compound & symmetry & case & method & calculated band gap [eV] \\
\hline
nickel dioxide & - & ultrathin sheet, bilayer, one layer rotated by 180°, O directly above O & LDA (VWN) & 1.12 \\
ordered Mg$_{0.5}$Cd$_{0.5}$Te & P4/mmm, No. 123 & - & HSE06 hybrid DFT & 0.00 \\
VWO$_4$ & Pmn2$_1$, No. 31 & m/n superlattice, m = 2, n = 2 & HISS & 0.00 \\
KBiSTe & P2$_1$/m, No. 11 & - & RS-DDH & 1.73 \\
V$_3$Mo$_3$Si$_2$ & R32, No. 155 & m/n superlattice, m = 1, n = 1 & DFT-LDA & 0.00 \\
Pd$_2$NiPtSi$_2$ & P2$_1$/m, No. 11 & m/n superlattice, m = 4, n = 4 & r2SCAN meta-GGA & 0.00 \\
Ba2SrMgSe2S2 & Pm & 1 + 1 superlattice & HSE12 & 3.07 \\
FeCoPt6 & Fm-3m & 1 + 1 superlattice & HSE06 hybrid DFT & 0.00 \\